Computed values

r²SCAN predicts that hexagonal Ni₄YB (space group #191) has a density of 7.62 g/cm3, an energy relative to competing phases of -30 meV atom⁻¹, an E_coh per atom of 5.28 eV atom⁻¹ and a density of states at the Fermi level of 0.38 per eV per atom.
r²SCAN predicts that CaSiN2 (space group Pna21) has a density of 3.22 g/cm3, an energy relative to competing phases of 7 meV atom⁻¹ and an E_coh per atom of 5.51 eV atom⁻¹.
HSE predicts that orthorhombic TiCuTlSe₃ (space group #63) has a density of 6.75 g/cm3.
r2SCAN+U gives BeCo4O5 (space group I-4m2) a density of 5.04 g/cm3 and an energy relative to competing phases of 72 meV atom⁻¹.
r²SCAN gives ScMgSi (space group P4/nmm) a density of 2.81 g/cm3, an E_coh per atom of 3.92 eV atom⁻¹ and a density of states at the Fermi level of 0.65 per eV per atom.
GGA-PBE gives C15 LuFe2 (space group Fd-3m) a density of 10.46 g/cm3, an energy relative to competing phases of -50 meV atom⁻¹, an E_coh per atom of 4.82 eV atom⁻¹ and a density of states at the Fermi level of 0.96 per eV per atom.
GGA-PBE predicts that trigonal PtNiF₆ (space group #163) has a density of 6.22 g/cm3, an energy relative to competing phases of 16 meV atom⁻¹ and an E_coh per atom of 3.64 eV atom⁻¹. Experiment gives PtNiF6 (LiSbF6 type, R-3) a density of 6.35 g/cm³ (powder).
r²SCAN gives cubic Al₃CuRh₄ (space group #229) a density of 8.85 g/cm3, an energy relative to competing phases of -13 meV atom⁻¹, an E_coh per atom of 5.46 eV atom⁻¹ and a density of states at the Fermi level of 0.45 per eV per atom.
GGA-PBE gives alpha-yttrium sulfofluoride a density of 4.72 g/cm3, an energy relative to competing phases of 3 meV atom⁻¹ and an E_coh per atom of 5.81 eV atom⁻¹. When it is measured, the density is 4.79 g/cm³ (tetragonal PbFCl type, X-ray density).
r2SCAN+rVV10 gives rhombohedral PbMgC₂O₆ (space group #148) a density of 5.09 g/cm3, an energy relative to competing phases of 1 meV atom⁻¹ and an E_coh per atom of 5.64 eV atom⁻¹.
r²SCAN predicts that orthorhombic CoY₂N₃ (space group #71) has a density of 6.18 g/cm3, an energy relative to competing phases of 49 meV atom⁻¹, an E_coh per atom of 5.81 eV atom⁻¹ and a density of states at the Fermi level of 0.16 per eV per atom.
GGA-PBE gives hexagonal V₅C₄P (space group #194) (non-spin-polarized) a density of 5.65 g/cm3, an E_coh per atom of 6.71 eV atom⁻¹ and a density of states at the Fermi level of 0.66 per eV per atom.
r²SCAN gives NiCrF6 (space group R-3) a density of 4.09 g/cm3, an energy relative to competing phases of -49 meV atom⁻¹ and an E_coh per atom of 4.25 eV atom⁻¹.
r²SCAN gives LuCoGe3 (space group Cmmm) a density of 8.67 g/cm3, an energy relative to competing phases of 19 meV atom⁻¹, an E_coh per atom of 4.57 eV atom⁻¹ and a density of states at the Fermi level of 0.50 per eV per atom.
r2SCAN+U predicts that ferric orthophosphate-II has a density of 3.85 g/cm3. Experiment gives FePO4 (Cmcm) a density of 3.86 g/cm³ (ε, average of three determinations, metastable high-pressure phase, crystal structure).
vdW-DF3-opt2 gives orthorhombic indium(II) selenide (space group #45) a density of 5.67 g/cm3 and an energy relative to competing phases of 72 meV atom⁻¹. In the lab, InSe (rhombohedral, R3m) shows a density of 5.59 g/cm³.
r2SCAN+rVV10 predicts that monoclinic copper(II) chloroaluminate (space group #12) has a density of 2.37 g/cm3, an energy relative to competing phases of 38 meV atom⁻¹ and an E_coh per atom of 3.54 eV atom⁻¹.
GGA-PBE predicts that rhombohedral BiGdBa₂O₆ (space group #148) has a density of 7.38 g/cm3, an energy relative to competing phases of -76 meV atom⁻¹ and an E_coh per atom of 5.26 eV atom⁻¹.
r2SCAN+rVV10 gives tetragonal Mn₂BaP₂ (space group #139) a density of 4.91 g/cm3 and an E_coh per atom of 4.31 eV atom⁻¹.
r²SCAN predicts that monoclinic ZrCuCl₆ (space group #5) has a density of 2.83 g/cm3, an energy relative to competing phases of 14 meV atom⁻¹ and an E_coh per atom of 3.75 eV atom⁻¹.
r²SCAN predicts that Ca2Ni7ZnB2 (space group R-3m) has a density of 6.35 g/cm3, an energy relative to competing phases of 90 meV atom⁻¹, an E_coh per atom of 4.44 eV atom⁻¹ and a density of states at the Fermi level of 0.19 per eV per atom.
r2SCAN+rVV10 gives tetragonal CdCs₂Br₂Cl₂ (space group #139) a density of 4.15 g/cm3, an energy relative to competing phases of -16 meV atom⁻¹ and an E_coh per atom of 3.06 eV atom⁻¹.
r²SCAN gives triclinic NbInO₃ (space group #1) (non-spin-polarized) a density of 5.63 g/cm3 and an E_coh per atom of 5.77 eV atom⁻¹.
r2SCAN+D4 predicts that (H3O)Cl3·H2O (space group Pc) has a density of 1.67 g/cm3 and an energy relative to competing phases of 54 meV atom⁻¹.